DFT results

Q: What does r²SCAN give for a near-interface Si vacancy, SiO2 on the polar faces of 4H SiC, model no. 3 (5.8 Å into 4H-SiC from interface 1 (Si face, (0001), 4H-SiC/SiO2), site bonded to 4 C) (remark: one site in one model; the defect moves or rebonds away from this site; the same calculation in HSE06 missed its lab check)?
A: The ε(0/-1) − E_VBM, 4H-SiC is 1.43 eV.